Calculated properties

[r2SCAN meta-GGA] MgZr2Ga2 (P4/mbm): formation energy per atom = -0.57 eV atom⁻¹
[r2SCAN meta-GGA] Sc2ZrN (Immm): formation energy per atom = -1.00 eV atom⁻¹
[r2SCAN meta-GGA] Ag3F8 (P21/c): formation energy per atom = -1.22 eV atom⁻¹
[r2SCAN meta-GGA] TaWSi4 (P4/mmm): formation energy per atom = -0.35 eV atom⁻¹
[r²SCAN+rVV10] Rb2SnTe5 (I4/mcm): formation energy per atom = -0.66 eV atom⁻¹
[r2SCAN meta-GGA] Mg2VO3 (P-3m1): formation energy per atom = -2.73 eV atom⁻¹
[r2SCAN meta-GGA] AlIr2O6 (P321): formation energy per atom = -1.53 eV atom⁻¹
[r2SCAN meta-GGA] CdGaF5 (C2/c), nonmagnetic calculation: formation energy per atom = -2.71 eV atom⁻¹